Calculated properties

1. AlN:Sb (4.17 cat%), layered hexagonal structure with the layers fixed flat, zero pressure, one Al46Sb2N48 SQS: HSE06 on r2SCAN+rVV10 geometries (remark: this method missed its lab check) theoretical VBM–CBM gap (counting any defect levels) 2.32 eV
2. polar Pca2₁ phase of HfO2 with 6.25 cat.% Gd and compensating vacancies on 1.56% of O sites, εxx = εyy = +2% referred to the polar phase's (111) plane, this phase's own lowest-energy orientation, one SQS realization, Hf30Gd2O63: HSE06 on r2SCAN+rVV10 geometries (remark: not checked against measurements; 4f levels left out) theoretical VBM–CBM gap (counting any defect levels) 5.00 eV
3. perovskite-type CaTiO3 in which strontium replaces 6 of the calcium atoms and hafnium replaces 6 of the titanium atoms in 8 formula units, one SQS supercell relaxed to zero stress, P1 symmetry: HSE06 on r2SCAN+rVV10 geometries (remark: not checked against measurements) theoretical VBM–CBM gap 4.70 eV
4. polar Pca2₁ phase of ZrO2 with 6.25 cat.% Ge and 6.25 cat.% Ti, zero pressure, one Zr28Ge2Ti2O64 SQS: PBEsol (remark: not checked against measurements; the polar phase is strongly distorted) theoretical VBM–CBM gap (counting any defect levels) 3.02 eV
5. zinc blende ZnO with Na on 4.17% of the cation sites and Y on 4.17% of the cation sites, stress-free, one quasi-random Zn44Na2Y2O48 cell: HSE06 on r2SCAN+rVV10 geometries (remark: this method missed its lab check) theoretical VBM–CBM gap (counting any defect levels) 2.12 eV
6. (Mg, Hf) co-doped layered hexagonal AlN with 16.7% Mg and 16.7% Hf on the cation sites, layers held flat, in-plane cell vectors of the wurtzite phase's (0001) plane scaled by -2% biaxial strain, one special quasi-random Al32Mg8Hf8N48 cell: r2SCAN (remark: the same calculation in HSE06 missed its lab check) theoretical VBM–CBM gap (counting any defect levels) 1.38 eV
7. Y:Hf0.75Zr0.25O2 in the antipolar Pbca phase, 12.5 cation% Y, with compensating V_O on 3.12% of O sites, zero pressure, one Hf21Zr7Y4O62 SQS: r2SCAN (remark: not checked against measurements) theoretical VBM–CBM gap (counting any defect levels) 4.33 eV
8. ZnO:Co (8.33 cat%), layered hexagonal structure with the layers fixed flat, zero pressure, one Zn44Co4O48 SQS: HSE06 on r2SCAN+rVV10 geometries (remark: this method missed its lab check; a structure has almost no gap, so the k-mesh may be too coarse) theoretical VBM–CBM gap (counting any defect levels) 2.16 eV
9. polar Pca2₁ phase of Hf0.25Zr0.75O2 with 6.25 cat.% Ca and compensating vacancies on 3.12% of O sites, stress-free, single Zr23Hf7Ca2O62 special quasirandom structure, lowest-barrier path found without constraints for polarization reversal in 32 formula units: HSE06 on r2SCAN+rVV10 geometries theoretical VBM–CBM gap (at the transition state) 5.04 eV
10. polar orthorhombic (Pca21) ZrO2 with uncompensated vacancies on 1.56% of the O sites, (001) film at 0% biaxial strain, Zr32O63 cell, uniform polarization reversal with oxygen crossing the cation planes, through Pbcm: HSE06 on r2SCAN+rVV10 geometries theoretical VBM–CBM gap (at the transition state) 2.58 eV
11. (Sc + W)-doped rutile TiO2 (16-f.u. cell, Ti sites substituted with 2 Sc and 1 W), stress-free Cm structure, most stable atomic arrangement found: HSE06 on r2SCAN+rVV10 geometries (remark: not checked against measurements; the rutile cell can't hold a distortion that may lower it) theoretical VBM–CBM gap 3.33 eV
12. zinc-blende-type AlN alloyed with Li and V at cation fractions of 12.5% and 12.5%, respectively, zero pressure, one Al36Li6V6N48 SQS: LDA (remark: the same calculation in HSE06 missed its lab check) theoretical VBM–CBM gap (counting any defect levels) 0.12 eV
13. perovskite PbTiO3 with 1 Ti replaced by Zr in a supercell of 8 formula units, sp. gr. P4mm, zero applied stress: PBEsol (remark: not checked against measurements; functionals give different forms of the perovskite cell) theoretical VBM–CBM gap 1.70 eV
14. perovskite (SrZrO3)_8 cell with 1 H inserted interstitially and In occupying 1 of the Zr positions, lowest-energy config. found, stress σ = 0, s.g. P1: HSE06 on r2SCAN+rVV10 geometries (remark: not checked against measurements) theoretical VBM–CBM gap 5.11 eV
15. wurtzite AlN with Fe on 8.33% of the cation sites, stress-free, one quasi-random Al44Fe4N48 cell: LDA (remark: the same calculation in HSE06 missed its lab check) theoretical VBM–CBM gap (counting any defect levels) 0.37 eV
16. polar Pca2₁ phase of HfO2 with 3.12 cat.% Be and compensating vacancies on 1.56% of O sites, (111) film, -2% biaxial strain, one Hf31BeO63 SQS: HSE06 on r2SCAN+rVV10 geometries (remark: not checked against measurements) theoretical VBM–CBM gap (counting any defect levels) 5.33 eV
17. antipolar orthorhombic (Pbca) ZrO2 with La on 3.12% of the cation sites, Sc on 3.12% of the cation sites and compensating vacancies on 1.56% of the O sites, stress-free, one quasi-random Zr30LaScO63 cell: HSE06 on r2SCAN+rVV10 geometries (remark: not checked against measurements) theoretical VBM–CBM gap (counting any defect levels) 5.03 eV
18. wurtzite Zn0.67Mg0.33O with Sc on 12.5% of the cation sites and compensating vacancies on 6.25% of the cation sites, stress-free, one quasi-random Zn23Mg16Sc6O48 cell: r2SCAN (remark: the same calculation in HSE06 missed its lab check) theoretical VBM–CBM gap (counting any defect levels) 1.93 eV
19. rock salt ZnO with Sc on 8.33% of the cation sites and compensating vacancies on 4.17% of the cation sites, stress-free, one quasi-random Zn42Sc4O48 cell: PBEsol (remark: the same calculation in HSE06 missed its lab check) theoretical VBM–CBM gap (counting any defect levels) 1.24 eV
20. perovskite SrHfO3 with 1 W substituting for Hf and 1 Sr vacancy per 8 formula units, lowest-energy config. found, stress σ = 0, s.g. P1: PBEsol (remark: not checked against measurements) theoretical VBM–CBM gap 2.53 eV
21. Y-P co-doped m-Hf0.5Zr0.5O2 (P21/c), 6.25 cat% Y and 6.25 cat% P, zero pressure, one Hf14Zr14Y2P2O64 SQS: r2SCAN (remark: not checked against measurements) theoretical VBM–CBM gap (counting any defect levels) 4.25 eV
22. (Zn, Sn) co-doped layered hexagonal GaN with 4.17% Zn and 4.17% Sn on the cation sites, layers held flat, zero pressure, one Ga44Zn2Sn2N48 SQS: r2SCAN+rVV10 (remark: the same calculation in HSE06 missed its lab check) theoretical VBM–CBM gap (counting any defect levels) 1.66 eV
23. polar Pca2₁ phase of HfO2 with 9.38 cat.% Y and 9.38 cat.% V, stress-free, single Hf26Y3V3O64 special quasirandom structure, lowest-barrier path found without constraints for polarization reversal in 32 formula units: HSE06 on r2SCAN+rVV10 geometries theoretical VBM–CBM gap (at the transition state) 3.52 eV
24. polar orthorhombic (Pca21) Hf0.5Zr0.5O2 with Sr on 3.12% of the cation sites, compensating vacancies on 1.56% of the O sites and uncompensated vacancies on 1.56% of the O sites, stress-free, one quasi-random Zr16Hf15SrO62 cell: HSE06 on r2SCAN+rVV10 geometries (remark: not checked against measurements) theoretical VBM–CBM gap (counting any defect levels) 2.30 eV
25. barium-doped HfO2, monoclinic P21/c polymorph, 6.25% cation-site substitution, 3.12% of O sites vacant as compensation, εxx = εyy = -2% referred to the polar phase's (001) plane, this phase's own lowest-energy orientation, one SQS realization, Hf30Ba2O62: HSE06 on r2SCAN+rVV10 geometries (remark: not checked against measurements; the monoclinic phase is strongly distorted) theoretical VBM–CBM gap (counting any defect levels) 5.44 eV
26. rock salt GaN with Mg on 12.5% of the cation sites and W on 4.17% of the cation sites, stress-free, one quasi-random Ga40Mg6W2N48 cell: HSE06 on r2SCAN+rVV10 geometries (remark: this method missed its lab check) theoretical VBM–CBM gap (counting any defect levels) 2.41 eV
27. polar Pca2₁ phase of Hf0.5Zr0.5O2 with 6.25 cat.% Sr and compensating vacancies on 3.12% of O sites, (111)-oriented film at -2% epitaxial strain, biaxial, one Hf15Zr15Sr2O62 special quasirandom structure, uniform switching through the Pbcm phase, oxygen ions passing through the cation planes: HSE06 on r2SCAN+rVV10 geometries theoretical VBM–CBM gap (at the transition state) 5.07 eV
28. polar Pca2₁ phase of ZrO2 with 6.25 cat.% Tm and compensating vacancies on 1.56% of O sites, stress-free, one Zr30Tm2O63 SQS, homogeneous ferroelectric reversal along the tetragonal-mediated path: HSE06 on r2SCAN+rVV10 geometries (remark: 4f levels left out) theoretical VBM–CBM gap (at the transition state) 5.21 eV
29. bilayer of GaSe-type Ga2SSe (S-Ga-Ga-Se from the bottom) on GaS in AbbA BaaB stacking, stacking listed bottom to top, anions in uppercase, layers strained to a common in-plane lattice constant: r2SCAN+rVV10 (remark: not checked against measurements) theoretical VBM–CBM gap 2.31 eV
30. bilayer of GaSe-type GaInS2 (S-In-Ga-S from the bottom) on HfSe2 in AbC BccB stacking, stacking listed bottom to top, anions in uppercase, layers strained to a common in-plane lattice constant: r2SCAN+rVV10 (remark: not checked against measurements) theoretical VBM–CBM gap 0.85 eV
31. wurtzite ZnO co-doped with Li (8.33% of cation sites) and Y (8.33% of cation sites), unstressed, one Zn40Li4Y4O48 SQS, uniform polarity inversion across the flat-layer hexagonal state: HSE06 on r2SCAN+rVV10 geometries theoretical VBM–CBM gap (at the transition state) 2.64 eV